First-principles data

At the rev-vdW-DF2 level, the splitting of surface-bound BBr into adsorbed boron and bromine atoms on W(110) (remark: not checked against measurements) shows a reaction energy relative to isolated adsorbed species, without coadsorbate interactions of -0.76 eV.
According to PBEsol on r2SCAN geometries, W on the Cu site in Al2Cu (I4/mcm, No. 140) (rich conditions defined by equilibrium with the elemental solids or by vacancy formation energies falling to zero, other intermetallic or compound phases disregarded) (remark: not checked against measurements) has an E_sol(W), Cu-rich, μ_W = E_bulk(W) of 1.78 eV and an E_sol(W), Al-rich, μ_W = E_bulk(W) of 1.26 eV.
At the r2SCAN on r2SCAN+rVV10 geometries level, an N atom (in N2, which has no bond to the surface; bonded to N; one of 2 alike) of reacted N2O (split into N2 (with no bond to the surface) and O (on Ge)) on adsorbate-free Ge(100) with buckled Ge-Ge dimers in a p(2×2) arrangement (adsorbate coverage of 0.78 per nm²) (remark: other products may be lower; less sure, as electrons probably drifted into a level that the hole pulls down; a charge-transfer final state, so the main line may lie higher) shows a net Bader charge of the core-ionized nitrogen atom, core-hole charge included of -0.61 e and an increase in the adsorbate's Bader electron population with the core hole (an overestimate of the charge transfer) of 0.72.
At the r2SCAN+rVV10 level, the reaction Al-O + H2 → Al-H + H-O of one molecule with one Al-O bond in amorphous-phase Al2O3 (for one 1.78 Å Al–O linkage taken as typical, its attacked Al starting with 5 bonds to O and its outgoing O with 3 to Al at 129° and 136° to the linkage, once the molecule has reacted) (remark: a learned potential made the glass; other bonds change too; the attacked bond doesn't fully break) shows an Al–O distance for the scissile bond (attacked to departing atom) of 1.88 angstrom, an internuclear distance r between the target aluminum and the molecule's hydrogen atom that attacks it of 1.67 angstrom, a distance between the molecule's attacking and transferred hydrogen atoms of 3.18 angstrom and a d(O_leaving–H_transferred) of 1.04 angstrom.
According to rev-vdW-DF2, a 0°-aligned MoS2 bilayer undergoing interlayer slip from AbA-BcB to AbA-CaC stacking (stacking notation starts at the bottom, capitals mark anions) (remark: not checked against measurements; sensitive to the choice of valence shells) has an interlayer BE of 22.48 meV/Å², a sliding barrier ΔE of 16.21 meV per unit cell, an energy barrier per unit area for interlayer sliding of 1.870 meV/Å² and a peak interlayer shear stress τ_max of 518 MPa.
At the harmonic transition-state theory on RPBE//rev-vdW-DF2 level, CH3C(a) → CH3(a) + C(a), Al3Ta(110), Al termination (remark: a lower minimum than the products' lies just after the saddle) shows a 300 °C reverse rate constant per site at unit coverages, log10(k/s⁻¹) of 1.2.
According to DFT-LDA, wurtzite GaN containing 8.33 at.% lutetium relative to total cations ((0001)-oriented film at +3% biaxial strain, single Ga44Lu4N48 special quasirandom structure, monodomain) (remark: not checked against measurements) has a stiffness matrix element C11 of 288 GPa, a stiffness matrix element C12 of 100 GPa, a stiffness matrix element C13 of 98 GPa, a stiffness matrix element C33 of 290 GPa and a stiffness matrix element C44 of 94 GPa.
According to RPBE//rev-vdW-DF2, CH3NH2 on the silicon-terminated PtSi(011) surface, Miller index referred to axes b < a < c (remark: the same calculation in rev-vdW-DF2 missed its lab check) has an Ead (negative = bound) of -0.90 eV and a formation energy taking CH4(g), NH3(g) and H2(g) as reference states of 0.26 eV.
According to ωB97M-V//ωB97X-D3(BJ), the gas-phase ion-pair formation e⁻ + MoO2(OiPr) → MoO2⁻ + OiPr⁺ (rearranged) + e⁻ (remark: not checked against measurements) has a thermochemical threshold Eth(0 K) of 7.98 eV.
At the r2SCAN meta-GGA level, an O atom (bonded to 1 In, 1 Ga and 1 Zn; to 2 In, 1 Ga and 1 Zn without the defect; 3.53 Å from the defect) at an O vacancy holding two H (charge 0; as two H on metals; the missing O was bonded to 2 In and 1 Zn; nearest metals In at 2.1 Å, In at 2.5 Å, Zn at 2.5 Å, Zn at 2.6 Å and Zn at 3.7 Å) in InGaZnO4 (amorphous, low density, 4.75 g/cm³) (remark: not checked against measurements; a learned potential made the glass; with the core hole its sign may differ) shows an initial-state ΔBE(O 1s) vs. the O mean in the defect-free film of -0.06 eV and an initial-state ΔBE(O 1s) vs. the same atom without the defect of -0.09 eV.
According to r2SCAN+rVV10//rev-vdW-DF2, the surface reaction CCHCHCHCC(ads) + O(ads) → CCHCCHCC(ads) + OH(ads) on Ru(10-15) (remark: the same calculation in rev-vdW-DF2 missed its lab check; the barrier may be too low, as DFT didn't follow the whole path; the barrier may be far too high, as the path may not begin at the reactant's lowest pose) has an energy barrier measured from the isolated adsorbed reactants of 2.44 eV.
According to RPBE//r2SCAN+rVV10, the reaction Br* + H* → HBr(g) (recombinative desorption) at facing atoms of two dimer rows (Si-Br and Si-H) on Si(001)-(2×1), bare except at the reaction site (surface cell area 2.36 nm²) (remark: not checked against measurements; a state with two lone dangling bonds may have a lower, spin-polarized form) has a reaction energy to the separated products of 1.99 eV.
At the RPBE//rev-vdW-DF2 level, the reaction cyclo[C(O)CHCHCHCHCHCHCH]* + O* → cyclo[C(O)CCHCHCHCHCHCH]* + OH* on Cu(111) (remark: not checked against measurements) shows a reaction energy relative to isolated adsorbed species, without coadsorbate interactions of 0.13 eV.
At the scalar-relativistic r2SCAN level, an isolated pair of neutral K and Nb atoms (lowest electronic state found, relative to the separate atoms) (remark: not checked against measurements) shows an E_int at R = 2 Å of 2.353 eV, an E_int at R = 2.2 Å of 0.760 eV, an E_int at R = 2.4 Å of -0.018 eV and an E_int at R = 2.6 Å of -0.409 eV.
At the HSE06 hybrid DFT level, Sr on the C site in 4H-SiC (Wyckoff site 2a, coordination number 4 with Si ligands, mean distance 1.89 Å, each chemical potential equal to the energy per atom of the pure element) (remark: a lower state may be missing; not checked against measurements) shows a defect formation energy at mid-gap of 10.96 eV, a lowest-formation-energy charge state at midgap of 2 e, a ΔEf(q = +2) with the Fermi energy at the VBM of 7.82 eV and a ΔEf(q = +1) with the Fermi energy at the VBM of 9.78 eV.
According to ωB97M-V//ωB97X-D3(BJ), the gas-phase dissociation SnF4(PMe3)⁺ → SnF3(PMe3) + F⁺ (remark: not checked against measurements) has an energy of dissociation at 0 K of 13.33 eV.